DFT-PBE predicts that Ce2S5Sn (#55) (remark: doubtful) has a N(E) within ~0.4 eV of EF of 1.125 states/eV per atom and a spin polarization P close to the Fermi level of 72.35 %.
AM05 gives Fe3Ir6GeSi2 (P-3m1) (on the lattice of Fe3Co6GeSi2) a N(E) within ~0.4 eV of EF of 0.932 states/eV per atom, a spin polarization P close to the Fermi level of -38.82 % and a max. atomic spin moment ms of 2.325 μ_B.
HSE06@PBE predicts that As2Ca2OSr2 (#44) (on the lattice of Sr2Ca2Sb2O) has a computed band gap of 1.85 eV.
PBE+D3(BJ) predicts that magnesium silicon nitride (#156) (on the lattice of MgGeN2) has an electron band mass of 0.23 m₀.